First-principles data

a stack of MoS2, WS2 and WS2 (bottom to top) in AbA BaB CbC stacking, sites lettered from the bottom, anions in capitals, strained to a common lattice by rev-vdW-DF2 with spin-orbit coupling (remark: not checked against measurements) => fraction of the CBM probability density in layer 2 from the bottom 40 %, fraction of the CBM probability density in layer 3 from the bottom 21 %
3-layer WSe2 with AbA BaB AbA stacking, sites lettered from the bottom, anions in capitals by r²SCAN+rVV10 (remark: not checked against measurements) => fraction of the CBM probability density in layer 2 from the bottom 49 %, fraction of the CBM probability density in layer 3 from the bottom 25 %